compound  symmetry  functional  remark  excess enthalpy over a mechanical mixture of Fm-3m LaSe and Fm-3m LaO [meV atom⁻¹]
cubic La4SeO3  No. 221  HSE06  doubtful: it includes the strain energy of another functional's geometry  353.8
cubic La4Se3O  No. 221  PBEsol  doubtful: the cell and its end members may not have kept one structure  245.5